Calculated properties

| Crystal | Symmetry | System | Functional | Remark | Result |
|---|---|---|---|---|---|
| tetragonal NbRh | P4/mmm | - | vdW-DF-cx | - | minimum optical phonon frequency ω$_{min}$ at the Γ point (imaginary modes negative) 163.6 cm⁻¹ |
| hexagonal YZrNi$_4$Al$_2$ | P-6m2 | at the lattice parameters of ScZrNi$_4$Al$_2$ | DFT-r2SCAN | - | electrical resistivity at 300 K 23.0 micro-ohm cm |
| Ti2Pt2TlSb | I-42d | - | DFT (LDA) | - | formation enthalpy -0.59 eV per atom |
| Au2MgSiTe4 | I-4 | - | DFT (LDA) | - | formation enthalpy -0.19 eV per atom |
| monoclinic Si$_2$S$_3$O | C2 | (010) plane strained biaxially by +3%, remaining dimensions unchanged | DFT-PBEsol | - | calculated lowest direct bandgap 3.215 eV |
| tetragonal Sn$_8$PbSi | I-4 | - | DFT-r2SCAN | - | formation enthalpy 0.07 eV per atom |
| rhombohedral K$_3$TaSeTe$_3$ | R3m | uniaxial strain ε = +2.4% along [1-100] | DFT-PBEsol | without LO-TO splitting | highest optical phonon frequency at Γ 278 cm⁻¹ |
| tetragonal LaPdZnGe$_2$ | I-4m2 | - | DFT-r2SCAN | - | formation enthalpy -0.77 eV per atom |